Relaxed structures from a DFT study of the etch step (*N)2(*NH)Si(SH) + HF(g) + H2O(g) → (*N)2SiF(SH) + *NH2 + H2O(g) (HF breaking the Si-N back bond (to *NH), with H2O as the proton's relay) on β-Si3N4(0001) with 6.0 NH2 and 6.0 NH per nm²

They can include metastable forms, forms that only their symmetry keeps from distorting, and reference structures, such as a clean host or a free molecule. Many lattices were held, and may come from another functional. Learned potentials proposed many of the starting structures, and made any amorphous part.

A slab (1 F, 47 H, 68 N, 1 O, 1 S and 45 Si atoms), relaxed in r2SCAN+rVV10 with the first 60 atoms held:
163
Lattice="13.1581 0 0 -6.5791 11.3953 0 0 0 25" pbc="T T F"
H 10.907 0.976 6
H 6.859 1.361 6
H 1.971 1.461 6
H 4.328 4.775 6
H 0.28 5.159 6
H 8.55 5.26 6
H -2.251 8.573 6
H 6.859 8.958 6
H 1.971 9.058 6
H 4.546 1.866 6.36
H -0.657 2.727 6.36
H 9.269 3.005 6.359
H -2.033 5.664 6.36
H 5.922 6.525 6.36
H 2.689 6.803 6.359
H 4.546 9.463 6.36
H -0.657 10.323 6.36
H -3.89 10.602 6.359
N 8.772 0 7.197
Si 10.487 0.212 7.197
Si 7.731 1.379 7.197
Si 1.52 2.207 7.197
N -0.203 2.392 7.197
N 4.609 2.426 7.197
N 8.752 2.779 7.197
N 2.193 3.798 7.197
Si 3.908 4.011 7.197
Si 1.152 5.177 7.197
Si 8.099 6.006 7.197
N -1.97 6.225 7.197
N 6.376 6.191 7.197
N 2.173 6.577 7.197
N -4.386 7.597 7.197
Si -2.672 7.809 7.197
Si 7.731 8.975 7.197
Si 1.52 9.804 7.197
N -0.203 9.989 7.197
N 4.609 10.023 7.197
N -4.406 10.375 7.197
N 4.386 0 8.649
N 10.985 1.02 8.649
N 1.97 1.372 8.649
N 6.783 1.406 8.649
Si 5.059 1.591 8.649
Si -1.152 2.42 8.649
Si 9.251 3.586 8.649
N -2.193 3.799 8.649
N 4.406 4.818 8.649
N 0.203 5.205 8.649
N 8.549 5.171 8.649
Si -1.52 5.389 8.649
Si 5.427 6.218 8.649
Si 2.672 7.384 8.649
N 4.386 7.597 8.649
N -2.173 8.617 8.649
N 1.97 8.969 8.649
N 6.782 9.003 8.649
Si 5.059 9.188 8.649
Si -1.152 10.017 8.649
Si -3.908 11.183 8.649
Si 10.49 0.197 10.089
Si 7.738 1.388 10.101
Si 1.508 2.208 10.102
N -0.218 2.39 10.095
N 4.611 2.412 10.094
N 8.763 2.789 10.098
N 2.191 3.796 10.128
Si 3.912 3.999 10.1
Si 1.159 5.19 10.101
Si 8.087 6.007 10.106
N -1.962 6.214 10.092
N 6.36 6.188 10.095
N 2.181 6.591 10.096
N -4.387 7.599 10.126
Si -2.666 7.799 10.101
Si 7.738 8.987 10.101
Si 1.504 9.803 10.103
N -0.22 9.987 10.095
N 4.62 10.01 10.096
N -4.405 10.394 10.094
N 2.196 11.393 10.123
N 10.994 1.007 11.547
N 6.79 1.397 11.544
Si -1.17 2.424 11.544
N 1.939 1.372 11.571
Si 5.076 1.582 11.551
Si 9.239 3.605 11.562
N -2.196 3.806 11.643
N 4.401 4.804 11.551
N 0.215 5.217 11.553
N 8.538 5.182 11.559
Si -1.504 5.394 11.555
Si 5.418 6.199 11.558
Si 2.665 7.402 11.559
N -2.17 8.6 11.553
N 1.953 8.975 11.558
N 6.793 9.014 11.554
Si 5.078 9.174 11.553
Si -1.166 10.003 11.557
Si -3.915 11.192 11.56
N -2.199 11.393 11.646
N 4.386 7.592 11.65
Si 10.433 0.194 12.948
N 4.569 2.461 12.923
N 8.729 2.724 12.923
N 6.421 6.19 12.939
N -2.003 6.257 12.939
N 2.16 6.542 12.947
N -0.166 10.004 12.943
N 4.557 10.041 12.939
N -4.409 10.309 12.933
Si 7.701 1.369 13.023
Si 1.52 2.235 13.012
N -0.184 2.428 12.951
Si 3.899 4.028 13.017
Si 1.139 5.178 13.021
Si 8.116 5.993 13.039
Si -2.682 7.824 13.019
Si 7.724 8.942 13.017
Si 1.524 9.797 13.027
N 8.759 0.002 13.147
N 2.189 3.809 13.152
N 8.773 7.588 13.17
H -0.472 3.177 13.592
H -2.423 5.621 13.618
H 2.905 6.509 13.644
H 6.069 6.842 13.642
H 4.087 9.408 13.594
H -3.653 10.265 13.619
H -0.504 10.683 13.629
H 4.325 1.838 13.689
H 9.219 2.915 13.798
H 12.024 1.319 14.278
N 6.717 1.255 14.428
N 4.321 4.911 14.436
N 0.142 5.057 14.419
N -2.259 8.728 14.425
N 6.723 8.864 14.418
N 2.124 9.036 14.449
N 11.07 0.971 14.456
N 8.689 5.234 14.463
H 5.303 5.086 14.605
H -0.527 5.789 14.609
H -1.285 8.943 14.589
H 6.013 9.567 14.557
H 1.57 0.161 14.677
H 6.156 2.06 14.668
H 1.811 8.103 14.676
H 8.515 4.296 14.796
S 2.019 1.402 14.936
H 10.441 1.776 14.917
H 11.091 0.26 15.189
H 7.239 0.931 15.239
H 8.909 5.849 15.232
H 3.857 4.591 15.277
H 0.601 4.73 15.259
H -2.729 8.453 15.276
H 7.185 8.613 15.281
H 2.128 9.652 15.259
F 9.557 2.563 15.595
H 9.118 1.183 16.264
O 8.936 0.231 16.501
H 8.845 0.223 17.457

A slab (44 H, 68 N, 1 S and 45 Si atoms), relaxed in r2SCAN+rVV10 with the first 60 atoms held:
158
Lattice="13.1581 0 0 -6.5791 11.3953 0 0 0 25" pbc="T T F"
H 10.907 0.976 6
H 6.859 1.361 6
H 1.971 1.461 6
H 4.328 4.775 6
H 0.28 5.159 6
H 8.55 5.26 6
H -2.251 8.573 6
H 6.859 8.958 6
H 1.971 9.058 6
H 4.546 1.866 6.36
H -0.657 2.727 6.36
H 9.269 3.005 6.359
H -2.033 5.664 6.36
H 5.922 6.525 6.36
H 2.689 6.803 6.359
H 4.546 9.463 6.36
H -0.657 10.323 6.36
H -3.89 10.602 6.359
N 8.772 0 7.197
Si 10.487 0.212 7.197
Si 7.731 1.379 7.197
Si 1.52 2.207 7.197
N -0.203 2.392 7.197
N 4.609 2.426 7.197
N 8.752 2.779 7.197
N 2.193 3.798 7.197
Si 3.908 4.011 7.197
Si 1.152 5.177 7.197
Si 8.099 6.006 7.197
N -1.97 6.225 7.197
N 6.376 6.191 7.197
N 2.173 6.577 7.197
N -4.386 7.597 7.197
Si -2.672 7.809 7.197
Si 7.731 8.975 7.197
Si 1.52 9.804 7.197
N -0.203 9.989 7.197
N 4.609 10.023 7.197
N -4.406 10.375 7.197
N 4.386 0 8.649
N 10.985 1.02 8.649
N 1.97 1.372 8.649
N 6.783 1.406 8.649
Si 5.059 1.591 8.649
Si -1.152 2.42 8.649
Si 9.251 3.586 8.649
N -2.193 3.799 8.649
N 4.406 4.818 8.649
N 0.203 5.205 8.649
N 8.549 5.171 8.649
Si -1.52 5.389 8.649
Si 5.427 6.218 8.649
Si 2.672 7.384 8.649
N 4.386 7.597 8.649
N -2.173 8.617 8.649
N 1.97 8.969 8.649
N 6.782 9.003 8.649
Si 5.059 9.188 8.649
Si -1.152 10.017 8.649
Si -3.908 11.183 8.649
Si 10.492 0.198 10.101
Si 7.739 1.389 10.101
Si 1.506 2.208 10.102
N -0.218 2.389 10.094
N 4.616 2.413 10.095
N 8.759 2.792 10.093
N 2.192 3.798 10.13
Si 3.913 4 10.101
Si 1.159 5.19 10.102
Si 8.086 6.008 10.101
N -1.962 6.211 10.094
N 6.361 6.191 10.094
N 2.181 6.591 10.094
N -4.385 7.598 10.131
Si -2.664 7.797 10.102
Si 7.738 8.987 10.102
Si 1.505 9.804 10.101
N -0.219 9.988 10.094
N 4.618 10.009 10.094
N -4.401 10.392 10.094
N 2.193 11.394 10.128
Si -1.172 2.407 11.549
N 4.387 0 11.647
N 10.986 1.001 11.554
N 1.953 1.375 11.566
N 6.797 1.416 11.554
Si 5.079 1.586 11.553
Si 9.244 3.603 11.553
N 10.963 3.799 11.641
N 4.41 4.803 11.553
N 0.215 5.219 11.553
N 8.531 5.176 11.555
Si -1.504 5.386 11.555
Si 5.417 6.207 11.556
Si 2.667 7.401 11.556
N 4.386 7.596 11.648
N -2.167 8.598 11.556
N 1.953 8.974 11.555
N 6.795 9.014 11.555
Si 5.075 9.183 11.556
Si -1.163 10.003 11.556
Si -3.91 11.195 11.557
N -0.169 2.417 12.931
N 4.571 2.46 12.931
N 8.752 2.728 12.935
N 6.42 6.213 12.938
N -2.013 6.25 12.937
N 2.168 6.529 12.939
N -0.156 10.018 12.936
N 4.564 10.05 12.936
N -4.399 10.311 12.93
Si 10.479 0.227 13.022
Si 7.726 1.364 13.018
Si 1.518 2.233 13.007
Si 3.901 4.03 13.016
Si 1.138 5.168 13.02
Si 8.116 6.004 13.02
Si -2.68 7.821 13.02
Si 7.724 8.953 13.017
Si 1.538 9.807 13.019
N 8.773 0.001 13.182
N 2.196 3.806 13.157
N 8.773 7.592 13.182
H 9.508 2.69 13.62
H -0.518 3.069 13.634
H -2.425 5.617 13.624
H 2.922 6.483 13.626
H 6.079 6.889 13.624
H 4.148 9.416 13.62
H -3.648 10.272 13.621
H -0.502 10.69 13.622
H 4.266 1.83 13.669
N 10.92 1.123 14.431
N 6.732 1.302 14.43
N 4.326 4.921 14.43
N 0.149 5.07 14.426
N 8.676 5.172 14.426
N -2.241 8.726 14.424
N 6.723 8.894 14.422
N 2.099 8.977 14.427
H 11.9 1.304 14.602
H 6.109 2.078 14.608
H 8.364 4.22 14.565
H 5.304 5.127 14.58
H -0.512 5.808 14.614
H 1.786 8.026 14.567
H -1.261 8.928 14.566
H 6.052 9.639 14.552
H 1.549 0.171 14.696
S 2.026 1.405 14.936
H 10.455 0.822 15.278
H 7.221 1.028 15.273
H 3.876 4.602 15.278
H 0.608 4.738 15.263
H 8.625 5.708 15.282
H -2.688 8.426 15.28
H 7.206 8.673 15.283
H 2.046 9.516 15.281

A slab (1 F, 47 H, 68 N, 1 O, 1 S and 45 Si atoms), relaxed in r2SCAN+rVV10 with the first 60 atoms held:
163
Lattice="13.1581 0 0 -6.5791 11.3953 0 0 0 25" pbc="T T F"
H 10.907 0.976 6
H 6.859 1.361 6
H 1.971 1.461 6
H 4.328 4.775 6
H 0.28 5.159 6
H 8.55 5.26 6
H -2.251 8.573 6
H 6.859 8.958 6
H 1.971 9.058 6
H 4.546 1.866 6.36
H -0.657 2.727 6.36
H 9.269 3.005 6.359
H -2.033 5.664 6.36
H 5.922 6.525 6.36
H 2.689 6.803 6.359
H 4.546 9.463 6.36
H -0.657 10.323 6.36
H -3.89 10.602 6.359
N 8.772 0 7.197
Si 10.487 0.212 7.197
Si 7.731 1.379 7.197
Si 1.52 2.207 7.197
N -0.203 2.392 7.197
N 4.609 2.426 7.197
N 8.752 2.779 7.197
N 2.193 3.798 7.197
Si 3.908 4.011 7.197
Si 1.152 5.177 7.197
Si 8.099 6.006 7.197
N -1.97 6.225 7.197
N 6.376 6.191 7.197
N 2.173 6.577 7.197
N -4.386 7.597 7.197
Si -2.672 7.809 7.197
Si 7.731 8.975 7.197
Si 1.52 9.804 7.197
N -0.203 9.989 7.197
N 4.609 10.023 7.197
N -4.406 10.375 7.197
N 4.386 0 8.649
N 10.985 1.02 8.649
N 1.97 1.372 8.649
N 6.783 1.406 8.649
Si 5.059 1.591 8.649
Si -1.152 2.42 8.649
Si 9.251 3.586 8.649
N -2.193 3.799 8.649
N 4.406 4.818 8.649
N 0.203 5.205 8.649
N 8.549 5.171 8.649
Si -1.52 5.389 8.649
Si 5.427 6.218 8.649
Si 2.672 7.384 8.649
N 4.386 7.597 8.649
N -2.173 8.617 8.649
N 1.97 8.969 8.649
N 6.782 9.003 8.649
Si 5.059 9.188 8.649
Si -1.152 10.017 8.649
Si -3.908 11.183 8.649
Si 10.492 0.198 10.105
Si 7.74 1.387 10.101
Si 1.506 2.204 10.103
N -0.216 2.389 10.096
N 4.618 2.41 10.099
N 8.756 2.791 10.093
N 2.194 3.796 10.133
Si 3.918 3.996 10.102
Si 1.165 5.187 10.086
Si 8.088 6.009 10.106
N -1.96 6.218 10.089
N 6.359 6.186 10.095
N 2.182 6.589 10.097
N -4.384 7.6 10.12
Si -2.666 7.802 10.102
Si 7.739 8.987 10.101
Si 1.505 9.806 10.101
N -0.22 9.988 10.096
N 4.619 10.008 10.095
N -4.401 10.396 10.097
N 2.193 11.393 10.119
Si -1.182 2.402 11.544
Si 9.241 3.611 11.547
N 0.211 5.213 11.538
Si -1.518 5.379 11.537
N 10.983 0.998 11.557
N 1.954 1.38 11.574
N 6.804 1.416 11.558
Si 5.087 1.582 11.558
N 10.96 3.799 11.607
N 4.401 4.802 11.559
N 8.536 5.185 11.558
Si 5.417 6.206 11.556
Si 2.67 7.411 11.554
N 4.386 7.595 11.649
N -2.16 8.59 11.56
N 1.949 8.973 11.555
N 6.799 9.005 11.553
Si 5.082 9.185 11.559
Si -1.157 9.998 11.563
Si -3.909 11.193 11.562
N -2.189 11.392 11.655
N -0.172 2.454 12.924
N 4.575 2.457 12.937
N 8.766 2.728 12.927
Si 1.178 5.156 12.945
N -1.999 6.236 12.935
N 6.409 6.198 12.941
N 2.167 6.532 12.946
N -0.15 10.005 12.946
N 4.587 10.05 12.939
N -4.402 10.303 12.932
Si 10.49 0.219 13.047
Si 7.743 1.368 13.022
Si 1.502 2.227 13.016
Si 3.915 4.026 13.028
Si 8.102 5.995 13.048
Si -2.679 7.807 13.021
Si 7.727 8.935 13.019
Si 1.551 9.815 13.022
N 8.779 0.006 13.144
N 2.194 3.801 13.181
N -4.376 7.578 13.151
H 2.939 6.462 13.614
H 6.072 6.869 13.632
H 4.193 9.419 13.637
H -3.645 10.249 13.616
H -0.488 10.684 13.63
H 4.293 1.827 13.684
H -0.689 2.783 13.74
H 9.357 2.957 13.722
H -2.271 5.577 13.664
N 6.761 1.303 14.441
N 4.312 4.923 14.443
N 0.16 5.289 14.446
N -2.242 8.695 14.43
N 6.746 8.851 14.428
N 2.137 9.013 14.427
N 11.029 0.878 14.535
H -0.749 4.681 14.52
N 8.405 5.198 14.536
H 1.571 0.126 14.637
H 6.141 2.076 14.638
H 7.916 4.315 14.625
H 5.28 5.166 14.606
H -0.163 6.251 14.551
H 1.872 8.066 14.643
H -1.279 8.961 14.574
H 6.072 9.572 14.635
H 12.032 0.816 14.67
H 10.744 1.804 14.838
F -1.922 3.914 14.844
S 2.015 1.364 14.929
H 9.346 5.056 14.889
H 7.257 1.015 15.275
H 3.864 4.598 15.292
H 0.665 4.988 15.292
H -2.701 8.418 15.288
H 7.188 8.48 15.258
H 2.265 9.584 15.25
H -0.771 3.539 16.218
H 0.532 2.743 16.416
O 0.094 3.566 16.674
